CuInSeS in Pm, 2 + 2 superlattice / BEEF-vdW / ΔE_f: -0.5 eV per atom